Compound	Theory	Remark	Result
Hf adatom at a close-packed Nb(110) step	transition-state theory on RPBE with PBEsol's prefactor	the same calculation in r2SCAN+rVV10 missed its lab check on barriers; the slab's magnetism may be an artefact	jump rate per path parallel to the step at its foot, 25 °C 4.8e+06 s⁻¹; jump rate per path parallel to the step at its foot, 100 °C 6.2e+07 s⁻¹; jump rate per path parallel to the step at its foot, 250 °C 1.1e+09 s⁻¹; jump rate per path parallel to the step at its foot, 400 °C 5.8e+09 s⁻¹
individual W adatom at the Mg(0001) B-step with triangular microfacets	transition-state theory on r2SCAN+rVV10	this method missed its lab check on barriers; the search for paths was incomplete; the adatom is metastable, as it's lower once it enters or rearranges the surface; a saddle lies slightly off the traced path; functionals disagree on its spin; the prefactor is assumed, and may be tenfold off	jump rate per path parallel to the step at its foot, 25 °C 3e+09 s⁻¹; jump rate per path parallel to the step at its foot, 100 °C 1e+10 s⁻¹; jump rate per path parallel to the step at its foot, 250 °C 3.9e+10 s⁻¹
individual Ni adatom at the Zn(0001) B-step with triangular microfacets	transition-state theory on RPBE	the same calculation in r2SCAN+rVV10 missed its lab check on barriers; the adatom is metastable, as it's lower once it enters or rearranges the surface; the prefactor is assumed, and may be tenfold off	jump rate per path parallel to the step at its foot, 25 °C 3.8e+08 s⁻¹; jump rate per path parallel to the step at its foot, 100 °C 3.4e+09 s⁻¹; jump rate per path parallel to the step at its foot, 250 °C 4.4e+10 s⁻¹; jump rate per path parallel to the step at its foot, 400 °C 1.9e+11 s⁻¹
lone Zr adatom at a square-microfaceted A step on Ru(0001)	transition-state theory on PBEsol	the same calculation in r2SCAN+rVV10 missed its lab check on barriers	jump rate per path parallel to the step at its foot, 25 °C 690 s⁻¹; jump rate per path parallel to the step at its foot, 100 °C 59000 s⁻¹; jump rate per path parallel to the step at its foot, 250 °C 9.4e+06 s⁻¹; jump rate per path parallel to the step at its foot, 400 °C 1.6e+08 s⁻¹
lone Ag adatom at a square-microfaceted A step on Au(111)	transition-state theory on RPBE with r2SCAN+rVV10's prefactor	the same calculation in r2SCAN+rVV10 missed its lab check on barriers	jump rate per path parallel to the step at its foot, 25 °C 1.7e+07 s⁻¹; jump rate per path parallel to the step at its foot, 100 °C 1.9e+08 s⁻¹; jump rate per path parallel to the step at its foot, 250 °C 3.1e+09 s⁻¹; jump rate per path parallel to the step at its foot, 400 °C 1.4e+10 s⁻¹
individual Co adatom at the Zr(0001) B-step with triangular microfacets	transition-state theory on r2SCAN+rVV10 with PBEsol's prefactor	this method missed its lab check on barriers; functionals disagree on its spin; the slab's magnetism may be an artefact	jump rate per path parallel to the step at its foot, 25 °C 1.4e+10 s⁻¹; jump rate per path parallel to the step at its foot, 100 °C 3.9e+10 s⁻¹